{"compound": "adsorbate-free Mo(110)", "system": "surface Mo atom (bonded to 10 Mo, and to 2 C and Co of the adsorbate; 0.1 Å below the adsorbate-free surface's top heavy atom; one of 2 alike) beside intact adsorbed dicobalt hexacarbonyl tert-butylacetylene, coverage 0.65 per nm²", "method": "r²SCAN+rVV10", "remark": "partly dissociated, with a bond stretched by over 18%", "min. Mo-Mo bond distance [Å]": 2.60, "maximum bond distance r_max(Mo–Mo) [Å]": 3.18, "shortest Mo–C bond length to the adsorbate [Å]": 2.19, "d_max(Mo–C_ads) [Å]": 2.20, "Mo–Co(ads) bond length [Å]": 2.58}